formula; symmetry; case; method; remark; result
InAlP2 (P-4m2) with Si on 6.25% of the Al sites (6.8×10²⁰ cm⁻³); -; ordered alloy, periodic array of neutral dopants, at the undoped r2SCAN lattice, no spin-orbit coupling; DFT (r2SCAN); the same calculation in HSE06 missed its lab check; "m*_opt ∥ c (undoped host, rigid bands, same n) 0.335 m_0; conductivity effective mass perpendicular to c (pristine host, rigid-band model, same electron density) 0.499 m_0"
amorphous SiOCN with 11% H (modelled as Si40O40N18C10H14); -; reaction Si-O + H2S → Si-SH + H-O of one molecule with one Si-O bond, at one 1.62 Å bond picked as typical, with the attacked Si bonded to 3 O and 1 N, and the leaving O to 2 Si at an angle of 120° to the bond; r2SCAN on r2SCAN+rVV10 geometries; "the same calculation in r2SCAN+rVV10 missed its lab check on reaction energies; the glass is a bond-switching model; the attacked bond doesn't fully break"; ΔE_rxn (vs. free molecule + empty glass, negative = favourable) 2.23 eV
clean monoclinic ZrO2(-111) surface; -; "Ti atom (in Cl3Ti; bonded to 3 Cl, and to 2 O of the surface) of the adsorbed product of the step TiCl3* → TiCl2* + Cl* (earlier: TiCl4 dissociates at its bond to Cl), adsorption density 0.75 nm⁻²"; HSE06 ΔSCF on r2SCAN+rVV10 geometries; "not checked against measurements; the product may have lower forms; less sure, as electrons probably drifted into a level that the hole pulls down; less sure for a transition metal in a compound"; titanium 2p3/2 core-electron binding energy shift (ΔCEBE) from Ti bonded to 4 Cl in gaseous TiCl4 -1.91 eV
non-crystalline LaAlO3; -; one Ne atom, at one cell's bottleneck, in a ring of 2 Al, 2 La and 4 O atoms, centred 1.82 Å from the nearest atom of the undisturbed glass, closest contact Ne to O 2.22 Å; PBE0-D3(BJ) on r2SCAN+rVV10 geometries; "not checked against measurements; a learned potential made the glass"; "gas permeation barrier, taken as the maximum insertion energy along the easiest path through the glass with respect to the free gas 1.81 eV; diffusion barrier (highest point on the lowest-barrier path through the glass, relative to the lowest-energy site) 1.57 eV"
Y3Al5O12 garnet; -; Ba_Y; DD-RSH-CAM; this charge state isn't settled; "shortest Ba–O separation, defect charge +3 2.44 angstrom; Ba displacement from the ideal lattice site, charge state +3 0.28 angstrom"
pseudomorphic Al0.25Ga0.75N on GaN(0001); -; "Al atom (bonded to 1 H at 1.77 Å and 4 N at 1.92 to 2.00 Å; bonded to the added H; 4.2 Å into the Al0.25Ga0.75N from the interface at the Ga face (0001) of GaN) at interstitial H (charge -1; 4.8 Å into the Al0.25Ga0.75N from the interface at the Ga face (0001) of GaN) in a stack"; PBEsol ΔSCF on HSE06 geometries; "atoms' shifts narrowly missed their lab check; one small model of the interface; the alloy is an ordered stand-in; the frozen core made Al's shifts 12% off in test molecules"; "Al 2p core-level shift in the initial-state approximation, relative to the average for atoms inside the Al0.25Ga0.75N in the absence of the defect -0.48 eV; core-hole relaxation part of the Al 2p chemical shift with respect to the mean line inside the defect-free Al0.25Ga0.75N -0.10 eV"
2×1-reconstructed clean Ge(001); -; "reaction SiH3CH3(g) → SiH3* + CH3* (dissociative adsorption; the two halves go to neighbouring atoms of two dimers in one row) at whichever two nearby dimer atoms give the lowest path (bare Ge and bare Ge), periodic surface cell, 2.56 nm²"; transition-state theory on rev-vdW-DF2//r2SCAN+rVV10; "r2SCAN+rVV10 missed its lab check on barriers; a lower path may exist"; "log rate (base 10, s⁻¹ per free site) with the gas at 1 Torr as the initial state, at 300 °C -8.6; log rate (base 10, s⁻¹ per free site) with the gas at 1 Torr as the initial state, at 400 °C -7.2; log rate (base 10, s⁻¹ per free site) with the gas at 1 Torr as the initial state, at 500 °C -6.1; log10 k (s⁻¹) for barrier crossing from the adsorbed state, 300 °C -1.1; log10 k (s⁻¹) for barrier crossing from the adsorbed state, 400 °C 0.8; log10 k (s⁻¹) for barrier crossing from the adsorbed state, 500 °C 2.2"
amorphous In-Ga-O with In:Ga = 3:1; -; "O atom (bonded to 3 In and 1 Ga; 3.02 Å from the defect) at an O vacancy holding one H (charge -1; as H on metal; the missing O was bonded to 3 In and 1 Ga; nearest metals In at 2.1 Å, In at 2.2 Å, Ga at 2.5 Å, In at 2.7 Å and In at 3.6 Å)"; LAK on r2SCAN geometries; "such values missed their lab check; a learned potential made the glass; it may ionize in a larger cell; metals trap two of the electrons, and in HSE06 such forms are almost never as stable as charge +1"; ¹⁷O quadrupolar coupling constant C_Q 2.54 MHz
cubic cadmium monosulfide; F-43m; K_i; DD-RSH-CAM; -; shortest K–Cd separation, defect charge +1 2.86 angstrom
freestanding (001)-oriented HfO2 thin film 6 cation layers thick, cut from the ferroelectric orthorhombic Pca2_1 phase; -; polar axis along c, 1×2 supercell (52 Å²) with 2 OH⁻ adsorbed on the positive surface and 2 H⁺ on the negative surface, 1 Mg substituting for Hf and 1 oxygen vacancy, dopants in the outermost cation layer of the positive polar surface; one-shot HSE06 on r2SCAN+rVV10 orbitals and geometries; "the same calculation in r2SCAN+rVV10 missed its lab check; the doped film is only metastable with the dopants in the middle; includes a lasting rearrangement of the host with the dopants in the middle; includes a rearrangement of a face with the dopants in the middle"; segregation energy relative to the film midplane, with E_seg < 0 meaning segregation is favourable -0.069 eV per Mg
α-aluminum(III) oxide; R-3c; C_i, 1×10²⁰ cm⁻³ of defects in the -2 charge state, neglecting phonon-carrier scattering; HSE06 (partly with r2SCAN force constants) + T-matrix and Boltzmann transport; "the same calculation in r2SCAN missed its lab check on dopants that give free carriers; the defect's scattering is probably a little low"; "average inverse phonon lifetime due to defects at 2 THz 2.8 ns⁻¹; average inverse phonon lifetime due to defects at 3 THz 25 ns⁻¹; average inverse phonon lifetime due to defects at 4 THz 200 ns⁻¹; average inverse phonon lifetime due to defects at 6 THz 210 ns⁻¹; average inverse phonon lifetime due to defects at 8 THz 190 ns⁻¹; average inverse phonon lifetime due to defects at 12 THz 220 ns⁻¹"
fifth intermediate in the aqueous cleavage of the Si-N bond of Si(NHSiH3)F2-NHSiH3 (a cluster model of silicon nitride) by two HF; -; "3 further explicit waters, etchant at 1 mol/L, its parts already together, associative path; at this point: adduct"; B3LYP-D4/C-PCM; -; "length of the Si–N bond to the leaving group 1.932 angstrom; interatomic distance between Si and O in the new bond 1.750 angstrom; angle between the newly formed bond and the leaving-group bond 92 deg"
Nb; Im-3m; Au migration by the vacancy mechanism, path: the lowest for long-range travel, on Nb's site, paired with a vacancy of Nb; DFT (r2SCAN); "an unconfirmed saddle; the same calculation in PBEsol missed its lab check"; "lowest principal value of the migration dipole tensor, P_saddle − ⟨P_ground⟩ with the ground state averaged over its orientations (positive when it dilates the lattice) -4.8 eV; intermediate principal value of the saddle-point elastic dipole tensor relative to the orientation-averaged ground state (positive = expansive) 3.6 eV; max. principal value of the migration dipole tensor, transition state minus orientational average of the ground state (> 0 for expansion) 3.6 eV"
ZB gallium monoarsenide; -; Mo_i, lowest-energy configuration for each charge state; hybrid DFT (HSE06); -; "formation energy relative to the unstrained crystal at -1.5% hydrostatic volume strain, charge +1, Fermi energy at the valence band edge 59 meV; formation energy relative to the unstrained crystal at +1.5% hydrostatic volume strain, charge +1, Fermi energy at the valence band edge -54 meV; strain-induced change in formation energy of the defect in charge state +1 with the Fermi level at the valence band maximum, most favourable orientation, (001) biaxial strain of -2% 157 meV; strain-induced change in formation energy of the defect in charge state +1 with the Fermi level at the valence band maximum, most favourable orientation, (001) biaxial strain of +2% 46 meV; E_form(ε = -1%) − E_form(ε = 0), uniaxial σ ∥ [110], q = +1, EF = EV, lowest-energy orientation 73 meV; E_form(ε = +1%) − E_form(ε = 0), uniaxial σ ∥ [110], q = +1, EF = EV, lowest-energy orientation 3 meV"
stibnite (diantimony trisulfide); -; Ag_i; DD-RSH-CAM; "a lower state may be missing; less sure for a partly filled d or f shell; this method missed its lab check"; "transition level ε(+3/+1) measured from the VBM 0.35 eV; transition level ε(+3/+1) measured down from the CBM 1.47 eV; transition level ε(+1/-1) measured from the VBM 1.39 eV; transition level ε(+1/-1) measured down from the CBM 0.42 eV"
bare Pd(111); -; ordered monolayer of the phosphonic acid C6H7O3P (R-PO(OH)2 → RPO3H* + ½ H2, R = phenyl), 5.09 molecules per nm², 2 per cell; BEEF-vdW on rev-vdW-DF2 geometries; "this kind of calculation missed its lab check; r2SCAN+rVV10's magnetism here may be an artefact; such changes were mostly too negative; without spin, though the layer may be magnetic"; work function change upon coating -1.71 eV